rhombohedral YScCSe (R3m), (112̄0) facet, d_slab = 3.6 Å; HISS; computed smallest direct gap: 2.153 eV
KScS2 (R-3m), (11-20) surface, 9.5 Å film; PET-OMAD-S+D3(BJ) (machine-learned potential); surface energy: 0.98 J/m²
rhombohedral BaB₂VO₆ (R3̄), Si dopant on a B site (Si_B), sublattice concentration 1/8; DFT-HSE06 (remark: doubtful); computed widest gap near the Fermi level: 1.512 eV
orthorhombic VNi₂Zn (Cmmm); PET-OMat-S (machine-learned potential); volume: 12.0 Å³ per atom
orthorhombic Cr₅Fe₃ (Cmmm), (010) facet, d_slab = 7.9 Å; r²SCAN+rVV10 (remark: doubtful: the cells may be in different spin or electronic states, so their differences needn't come from the stated change); density of states within about 0.2 eV of the Fermi level: 0.893 states/eV per atom; spin polarisation near the Fermi level: -19.85 %; largest spin moment on one atom: 2.876 μB
rhombohedral Sr₄IrO₆ (R3̄c); DFT-r2SCAN; largest spin moment on one atom: 0.516 μB
Cd4S3Se (C2/m); DFT-PBEsol; computed band gap: 0.00 eV
trigonal Fe₆Co₅Ni (P3̄m1); EAM (force field); shear modulus (Hill average): 63.94 GPa; Young's modulus (Hill average): 171.3 GPa; elastic constant C11: 309.9 GPa; elastic constant C12: 128.7 GPa; elastic constant C13: 94.15 GPa; elastic constant C33: 345.5 GPa
C15 ScIr₂ (Fd3̄m); DFT-PBEsol; density of states within about 0.4 eV of the Fermi level: 0.789 states/eV per atom
monoclinic Sc₄CN (C2/m); MACE-MPA-0 (machine-learned potential); volume: 16.7 Å³ per atom
tetragonal FeCoHfSi₂ (I4̄m2), neutral Si-on-Co antisite (Si_Co), 25 atoms/cell; r²SCAN+rVV10; density of states within about 0.4 eV of the Fermi level: 0.468 states/eV per atom
Cs2Rb2OBr2 (I4/mmm), neutral Br vacancy, 35-atom cell, from the pure elements; DFT-r2SCAN; defect formation energy: 4.41 eV
hexagonal Ta₃VN₄ (P6̄m2), neutral vanadium-on-Ta antisite (site 2 of 2), 32-atom supercell, referenced to the pure elements; PET-OMat-S (machine-learned potential); defect formation energy: -0.01 eV
tetragonal MgHfZrAg (P4mm), (110) facet, d_slab = 8.9 Å; DFT-r2SCAN; surface energy: 1.60 J/m²
monoclinic Fe₅Co₃Ni₂ (C2/m); MACE-MPA-0 (machine-learned potential); shear modulus (Hill average): 71.44 GPa; Young's modulus (Hill average): 190.3 GPa; Poisson's ratio (Hill average): 0.332; longitudinal speed of sound in a polycrystal: 5.907 km/s; transverse speed of sound in a polycrystal: 2.961 km/s; elastic Debye temperature: 435.8 K
BaSbAs (P3m1), (11-20) surface, 14.4 Å film; DFT-r2SCAN; surface energy: 0.20 J/m²
hexagonal Zr₂Ta₃Ir (P6₃/mmc), neutral Ta-on-Ir antisite (Ta_Ir), 36 atoms/cell; HISS (remark: doubtful: the average over energy may be far from the value at the Fermi level itself, and can even change the other way); density of states within about 0.4 eV of the Fermi level: 0.442 states/eV per atom
trigonal Cs₂MoF₆ (P3̄m1), Ba dopant on a Cs site (Ba_Cs), sublattice concentration 1/6; DFT-r2SCAN; lattice constant a: 6.191 Å; lattice constant c: 4.893 Å; mean distance from the doped site to its 12 nearest neighbours: 2.974 Å; change in volume per atom: -5.003 %
stannite-type copper cadmium tin selenide, Sc dopant on a Sn site (Sc_Sn), sublattice concentration 1/4; DFT-HSE06; computed gap between filled and empty levels: 0.000 eV
trigonal RbMnVCl₆ (P312), (112̄0) facet, d_slab = 12.6 Å; DFT-r2SCAN; surface energy: 0.11 J/m²
monoclinic Mo₂SSe₂Te (Cm), ultrathin sheet, 3 layers thick; DFT (LDA); computed smallest direct gap: 0.981 eV
Co₂NiSi₃, (112̄0)-oriented film, thickness ≈ 8 Å, indexed as {110} in the underlying cubic cell; DFT-HSE06; computed band gap: 0.00 eV
CoZnO2 (Pc), neutral Co-on-Zn antisite, 32-atom cell; DFT-r2SCAN; density of states within about 0.4 eV of the Fermi level: 0.230 states/eV per atom; spin polarisation near the Fermi level: -3.17 %; net spin moment of the cell: 3 μB; largest spin moment on one atom: 2.346 μB
monoclinic Nb₄AsP₃ (Pc), neutral P-site vacancy (V_P) (site 2 of 3), 32-atom supercell, referenced to the pure elements; DFT-PBEsol; defect formation energy: 4.66 eV
orthorhombic Sc₅In₃N₈ (Amm2), neutral Sc-site vacancy (V_Sc) (site 3 of 3), 32 atoms/cell; r²SCAN0; computed gap between filled and empty levels: 0.000 eV
trigonal Ba₃RuFe₂O₉ (P3̄m1), neutral O-site vacancy (V_O) (next to 1 Fe and 1 Ru), 30 atoms/cell; DFT-r2SCAN; mean outward shift of the defect site's first shell of neighbours: 0.168 Å; largest shift of a host atom: 0.174 Å
tetragonal ZrTa₂NbN₄ (P4mm), (110) facet, d_slab = 4.4 Å; DFT-HSE06 (remark: doubtful: it includes the strain energy of another functional's geometry); surface energy: 1.36 J/m²
tetragonal Nb₅Mo₃ (P4/mmm); r²SCAN+D3(BJ)-ATM; density of states within about 0.2 eV of the Fermi level: 0.816 states/eV per atom
tetragonal Hg₃STe₂ (I4̄m2), (100) facet, d_slab = 4.5 Å; DFT-PBEsol; surface energy: 0.14 J/m²
tetragonal Yb₂Sb₄O₈BrCl (I4/mmm); BEEF-vdW; density of states within about 0.4 eV of the Fermi level: 0.317 states/eV per atom
MgLa2Ir4Si3 (C222), Au substituting for Ir (site 2 of 3), 1 in 12; SG4 (remark: doubtful: it includes the strain energy of another functional's geometry); substitution energy: 1.46 eV
monoclinic lead zirconate (P2₁/c), neutral O-site vacancy (V_O) (next to 3 Zr), 40-atom supercell, referenced to the pure elements; MS-B86bl (remark: doubtful: it includes the strain energy of another functional's geometry); defect formation energy: 5.76 eV